First-principles data

binary-encounter-Bethe (BEB) theory on G0W0 levels//ωB97X-D3(BJ) gives gaseous W(CO)5(NH3) (name: amminepentacarbonyltungsten) (remark: not checked against measurements) a total electron-impact ionization cross section at 8 eV of 0.300 Å², a total electron-impact ionization cross section at 10 eV of 1.60 Å², a total electron-impact ionization cross section at 12 eV of 2.77 Å², a total electron-impact ionization cross section at 15 eV of 4.47 Å², a total electron-impact ionization cross section at 20 eV of 9.26 Å² and a total electron-impact ionization cross section at 30 eV of 16.8 Å².